Calculated properties

| Crystal | Symmetry | Case | Method | Remark | Isotropic hyperfine coupling constant of ¹⁷⁷Hf [MHz] | ¹⁷⁷Hf dipolar HFC A_dip (A∥ = A_iso + 2A_dip) [MHz] |
|---|---|---|---|---|---|---|
| monoclinic hafnium dioxide | P21/c | S–Ta complex (S_{O}–Ta_{Hf}), charge 0, spin 1/2, on the O site with 3 Hf at a mean 2.08 Å, about C1 symmetry, nucleus: Hf with 6 O at 2.04 to 2.34 Å and 1 S at 2.38 Å, 4.43 Å from the atom with the most spin | DD-PBE0 on HSE06 geometries | hardly checked against measurements for such a metal; the isotropic part lacks core polarization | 21.4 | 1.13 |